Calculated properties

Compound	Symmetry	Case	Functional	Remark	Result	measured
TaNbCP (11-20)	P-6m2, #187	film thickness 8.1 Å	DFT (PBEsol)	doubtful: the cells may differ in a second way, such as a distortion that only some of them made, so their differences needn't come from the stated change	density of states N(E) averaged over approximately EF ± 0.2 eV 0.386 states/eV per atom	-
HfSSe	P3m1, #156	two-dimensional structure, 4-layer stack	rSCAN	doubtful	CBM depth below vacuum 5.12 eV	-
hexagonal close-packed Rh (10-11)	-	film thickness 10.3 Å	DFT (PBEsol)	-	surface energy per unit area 2.54 J/m2	-
ordered Ga0.75Al0.25P0.75Sb0.25	Pmm2, #25	-	PET-OMat-S (machine-learned potential)	-	G_Hill 40.56 GPa; isotropic Young's modulus in the Voigt–Reuss–Hill (VRH) scheme 101.0 GPa; highest Gamma-point phonon wavenumber of the calculated cell 408.9 cm⁻¹	-
Ti2MnCo (110)	P4/mmm, #123	film thickness 8.4 Å	DFT (PBE)	-	electron work function 4.32 eV	-
InAlS3	R3c, #161	Sb atom occupying a S lattice site, on 1 of 18 sublattice sites	PET-OMat-S+D3(BJ) (machine-learned potential)	-	substitutional energy 2.88 eV	-
NaAgCl2	P4/mmm, #123	-	DFT (PBEsol)	-	CBM effective mass 0.29 mₑ	-
MnFeTi4O8	F-43m, #216	-	DFT (PBE)	doubtful	density of states N(E) averaged over approximately EF ± 0.4 eV 0.580 states/eV per atom; near-EF spin polarization -57.66 %; largest on-site spin moment 4.239 μ_B	-
sphalerite ZnTe (110)	-	film thickness 6.6 Å	CHGNet 0.3.0 (machine-learned potential)	-	surface energy per unit area 0.09 J/m2	surface energy = 0.56 J/m² ((110) face, fracture energy, fracture experiments)
CsCl-type TaMo	-	-	PET-MAD-S 1.6 (machine-learned potential)	-	G_Hill 76.37 GPa; isotropic Young's modulus in the Voigt–Reuss–Hill (VRH) scheme 201.1 GPa; enthalpy of mixing ΔH_mix with respect to pure Im-3m molybdenum and Im-3m tantalum -209.6 meV atom⁻¹; VRH Poisson's ratio 0.317; polycrystalline longitudinal elastic wave velocity vl 4.560 km s⁻¹; transverse wave speed cT in a polycrystalline solid 2.361 km s⁻¹	-
Al5GaP2As3Sb	Cm, #8	Zn atom occupying an Al lattice site (next to 1 As, 1 P and 2 Sb), Zn doping level: 6.67%	DFT (PBEsol)	doubtful	computed largest energy gap near the Fermi level 0.603 eV	-
CuCrS2	R3m	neutral Cu-on-Cr antisite, 28-atom cell, from the pure elements	revPBE	doubtful: it includes the strain energy of another functional's geometry	ΔEf 1.97 eV	-
ordered W0.5Mo0.5Se2	Pmmn, #59	two-dimensional structure, 1 ML	revPBE	-	CBM depth below vacuum 3.56 eV	-
Co2NiSi6	P-3m1, #164	-	MACE-MPA-0 (machine-learned potential)	-	average volume per atom 13.1 Å³/atom	-
CoMg4O5	Immm	-	MACE-MPA-0 (machine-learned potential)	-	G_Hill 88.02 GPa; isotropic Young's modulus in the Voigt–Reuss–Hill (VRH) scheme 220.4 GPa; highest Gamma-point phonon wavenumber of the calculated cell 515.7 cm⁻¹	-
ordered PbSe0.75Te0.25 (100)	C2/m, #12	film thickness 7.1 Å	DFT (PBEsol)	-	surface energy per unit area 0.63 J/m2	-